Calculated properties

## C24H28N2 [P-1]
r²SCAN+rVV10 results
ratio of bulk modulus to shear modulus: 2.40
longitudinal speed of sound: 3.80 km s⁻¹
transverse elastic wave velocity v_t: 1.97 km s⁻¹
average elastic wave velocity v_m: 2.20 km s⁻¹
Θ_D: 323 K
κ_L,min: 1.0 W/(m K)

## Ta2Ni7 [C2/m]
DFT-r2SCAN results
C11: 438 GPa
C12: 176 GPa
C13: 136 GPa
C22: 407 GPa
C23: 168 GPa
C33: 444 GPa

## La2FeN2 [I4/mmm]
DFT-r2SCAN results
d ln μ/d ln V of the magnetic moment μ: 0.56
B: 114 GPa

## K2MgMnF6 [P4/mmm]
r²SCAN+U results
calculated smallest direct gap: 4.73 eV

## Sc2Zn2Ga [P4/mbm]
DFT-r2SCAN results
interband contribution to ε_2 at 0.5 eV: 39
interband contribution to ε_2 at 0.75 eV: 25
interband contribution to ε_2 at 1 eV: 25
interband contribution to ε_2 at 1.25 eV: 30
interband contribution to ε_2 at 1.5 eV: 29
interband contribution to ε_2 at 2 eV: 17

## Sc3RhGa12 [P4/mmm]
DFT-r2SCAN results
g(E_F): 0.38 per eV per atom

## Tl2PaSb2Se6 [C2/m]
DFT-HSE06 results
calculated electronic band gap: 1.9 eV

## Ti4CBi2 [Pbam]
DFT-r2SCAN results
plasma energy ħω_p: 2.61 eV
v_F,rms: 2.66 ×10⁵ m/s
electrical resistivity times electron MFP: 21.0 ×10⁻¹⁶ Ω m²
ħω_p,min: 1.97 eV
maximum plasma frequency: 3.02 eV
ρ_0λ along the best axis: 16.8 ×10⁻¹⁶ Ω m²

## Ca11Zn4In9 [Cmmm]
DFT-r2SCAN results
plasma energy ħω_p: 3.73 eV
v_F,rms: 5.61 ×10⁵ m/s
electrical resistivity times electron MFP: 22.1 ×10⁻¹⁶ Ω m²
ħω_p,min: 1.90 eV
maximum plasma frequency: 5.56 eV
ρ_0λ along the best axis: 10.8 ×10⁻¹⁶ Ω m²

## TiRhPdSn [I-4m2]
DFT-r2SCAN results
μ_Ti: 0.38 μ_B
μ_Rh: 0.25 μ_B
μ_Pd: 0.17 μ_B
μ_Sn: 0.03 μ_B

## FrNa2NbSe4 [I-42m]
DFT-HSE06 results
calculated electronic band gap: 2.6 eV

## NbNiRhPt [I-4m2]
DFT-r2SCAN results
volume per atom: 14 A^3/atom

## MgFe2Br8 [C2/m]
DFT-HSE06 results
largest sphere-integrated Fe moment magnitude: 3.90 μ_B
largest sphere-integrated Br moment magnitude: 0.18 μ_B

## Rb2Cr3As3 [Amm2]
DFT-HSE06 results
calculated electronic band gap: 0.0 eV
experiment: Rb2Cr3As3 (P-6m2): band gap = 0 eV (a metal, no gap)

## Hf2Zr3Rh2 [C2/m]
DFT-r2SCAN results
⟨q_Bader⟩(Hf): 0.79 e
⟨q_Bader⟩(Zr): 0.95 e
⟨q_Bader⟩(Rh): -2.22 e

## Sr3Au2Al7 [R-3m]
DFT-r2SCAN results
shear modulus: 42.7 GPa
modulus of elasticity: 105 GPa
Poisson ratio (ν): 0.23
ρ: 5.39 g/cm³
B: 64.8 GPa
elastic anisotropy (universal index): 0.07